Computed values

With RPBE, we obtain for a Si dangling bond (backed by three Si) near the interface of HfO2 on Si(001) (0.7 Å into the Si from interface 2, the lower (001) face of Si against HfO2, total charge 0, reaction: Si• + H2O → Si-OH + H) (remark: one path at one site in one model; the released atom ends up bonded, not free; an end point may not be fully relaxed; more than one step, with one saddle converged; not checked against measurements) a forward energy barrier of 0.19 eV.

With ωB97X-V, we obtain for the transition state for the gas-phase ligand-exchange reaction MoI₄ + Si₂H₆ → MoHI₃ + SiH₃SiH₂I (on the triplet surface) a magnitude of the imaginary vibrational frequency of 188 cm^-1, a Mo–Si bond length (additional bond between the reactants) of 2.63 angstrom, a Mo-Si Mayer bond order (extra bond between the reactants) of 0.48, a Mo–H bond length (additional bond between the reactants) of 2.02 angstrom, a Mo-H Mayer bond order (extra bond between the reactants) of 0.24 and a Hirshfeld group charge Q of the atoms originating from the first reactant of -0.13 e.

With r²SCAN+rVV10, we obtain for bis(ethylcyclopentadienyl)ruthenium adsorbed on a full inhibitor layer of acetylacetone (enol) (bound by Hacac → C5H7O2* + ½ H2; 3.4 per nm²), less one molecule per cell, on clean TiN(100) (lateral cell area: 1.78 nm²) (remark: not checked against measurements; its electronic state is in doubt) an E_ads of the molecule (negative = bound) of -0.63 eV.

Calculations on MoO2Cl2 adsorbed on a full inhibitor layer of butylphosphonic acid (bound by BuPO3H2 + OH* → PC4H10O3* + H2O; 3.4 per nm²), less one molecule per cell, on amorphous MoO3 with 4.1 OH per nm² (a model of molybdenum's native oxide) (1.46 nm² cell) with transition-state theory on r²SCAN+rVV10 (remark: not checked against measurements; one patch of a glass that a learned potential made; the reference layer relaxed to a lower form; with estimated vibrations) yield a log10[k_des,mol (s⁻¹)] at 250 °C of 11.8.

With LAK on r²SCAN geometries, we obtain for an In atom (bonded to 6 O; 3.89 Å from the defect) at an O vacancy holding two H (charge 0; as two H on metals; the missing O was bonded to 1 In, 1 Ga and 2 Zn; nearest metals Ga at 1.9 Å, Zn at 2.1 Å, Zn at 2.1 Å, In at 2.4 Å and Zn at 3.3 Å) in amorphous InGaZnO_x (In/Ga/Zn molar ratio 2/1/3) (remark: such values missed their lab check, which had only other elements; a learned potential made the glass) a QCC C_Q for In-115 of -268 MHz.

With harmonic transition-state theory on r²SCAN+rVV10//rev-vdW-DF2, we obtain for the reaction AlH2(Cp)* → AlH(Cp)* + H* on Al-terminated θ-CuAl2(001) (remark: the same calculation in rev-vdW-DF2 missed its lab check on barriers; the saddle is mainly another motion than the bond's breaking) a log10 kf(200 °C) in s⁻¹ of 6.6, a log10 kf(300 °C) in s⁻¹ of 7.8, a log10 kf(400 °C) in s⁻¹ of 8.6, a log10 kb (s⁻¹ per site, unit coverages) at 300 °C of 10.2 and a log10 of the reaction probability per gas-surface collision at 300 °C of 0.0.

With rev-vdW-DF2 with spin-orbit coupling, we obtain for bilayer InSe (parallel, AbbA BccB stacking) (bottom-up stacking notation, uppercase anions) (remark: not checked against measurements) an electrostatic potential offset Δφ of the upper layer relative to the lower (averaged over atomic positions) of -10.0 mV.

With ωB97M-V with measured sublimation enthalpies, we obtain for deposition of solid Mo from gaseous MoCl₄ and BH₃ by MoCl₄ + 4 BH₃ → Mo + 4 BH₂Cl + 2 H₂, with all other species gaseous (remark: this method missed its lab check) a 298 K reaction enthalpy of -4.12 eV.